{"formula": "interstitial O near the interface of SiO2 on Si3N4", "case": "1.4 Å into the amorphous Si3N4 from interface 2, bonded to 2 Si at charge +2, bonded to 2 Si at charge -2", "xc": "HSE06", "remark": "one site in one model; the glass itself may hold the carrier; includes a wider rearrangement of the stack; its depth differs with its charge; this method missed its lab check; includes rebonding", "vertical CTL (+1 → 0) referenced to the VBM of a-Si3N4 [eV]": 2.46, "E(q = 0, geometry of q = +1) − E(q = 0, relaxed geometry) [eV]": 1.70, "vertical CTL (0 → +1) referenced to the VBM of a-Si3N4 [eV]": -0.33, "E(q = +1, geometry of q = 0) − E(q = +1, relaxed geometry) [eV]": 1.09, "ΔQ = (Σ mi ΔR_i²)^½ between charge states +1 and 0 [amu^½ Å]": 20.4}